Calculated properties

Task: estimate the PBEsol result for the band of the twist of BH2 bonded to Ge and Si (mixed with the wag of H bonded to B and Si; one mode per cell) at the reacting site after the step B2H6(g) → BH3* + BH3(g) (at the two atoms of one dimer (bare Si and bare Ge)) on otherwise H-covered Si(001)-2×1 (2.4 nm² cell) (remark: not checked against measurements; the product may have lower forms; rough, from few k-points).
Answer: integrated IR absorption intensity per cell, summed over both in-plane polarisations 1.3 km/mol

Task: estimate the PBEsol result for the band of the Hf-O stretch of OH bonded to Hf (the lower in wavenumber of 2 such; one mode per cell) at the reacting site after the step Hf-O-H* + SiCl4 → Hf-O-SiCl3* + HCl (earlier: HfCl4 binds at O-H and loses Cl as HCl, then H2O replaces the grafted group's Cl with OH, releasing HCl (three times)) on α-cristobalite SiO2(101) surface with 4.9 single silanol groups per nm² (cell area 1.6 nm²) (remark: not checked against measurements; a dipole slope is far from the other methods'; the product may have lower forms).
Answer: infrared intensity per cell for polarization perpendicular to the surface 12 km/mol

Task: estimate the PBEsol result for the band of the umbrella of CH3 bonded to C (2 modes per cell) at the reacting site after the step N-H* + Hf(MeCp)2Me(OMe) → N-Hf(MeCp)2(OMe)* + CH4 on β-Si3N4(0001) covered with NH2 (6.0 nm⁻²) and NH (6.0 nm⁻²) (cell area 1.5 nm²) (remark: not checked against measurements; the product may have lower forms; rough, from few k-points).
Answer: integrated IR absorption intensity per cell, summed over both in-plane polarisations 2.3 km/mol